Calculated properties

RPBE gives P substituting for Al at the Σ5 (310)[001] symmetric tilt grain boundary in θ-CuAl2 (one solute atom per 0.91 nm²) (remark: not checked against measurements) a minimum segregation energy over all sites, relative to a substitutional site in bulk CuAl$_2$ (negative if bound) of -0.50 eV.